## La3Al4GaSnO14 (space group C2)
r2SCANh results
calculated Eg: 5.56 eV

## Ba2Cu3Se2O2 (space group I4/mmm), (100) face, 6.0 Å slab
PBEsol results
calculated Eg: 0.00 eV

## ordered HfPtS1.5Se2.5 (space group Cm)
MGGAC results
calculated Eg: 1.08 eV

## Mg2ZnSi (space group Amm2), (010) face, 9.7 Å slab
HSE06 results
calculated Eg: 0.00 eV

## YbBr2 (space group Pnnm), (001) face, 10.6 Å slab
sX-LDA results
remark: 4f levels left out
calculated Eg: 4.90 eV

## HfPt2S3Se3 (space group Cm), sheet, 1 layer
HSE03 results
calculated Eg: 1.31 eV

## LaY4Au5, film with its surfaces parallel to the (110) planes, t ≈ 10 Å, outermost Au atoms replaced with Ni
PBEsol results
calculated Eg: 0.00 eV

## SrCaAuAg (space group F-43m)
HISS results
calculated Eg: 0.00 eV